A substitutional zirconium atom (Zr_C) in diamond (C) (neutral) was studied in HSE06 hybrid DFT (remark: from a small supercell, whose images affect the defect strongly), where its separation between the zirconium atom and each of its 3 nearest carbon atoms equals 1.87 angstrom, its stretching force constant between zirconium and each of its 3 nearest carbon atoms equals 36.5 eV/Å², its distance between Zr and its 4th closest C neighbour equals 2.11 angstrom and its Zr–C stretching force constant for the 4th nearest C atom equals 17.7 eV/Å².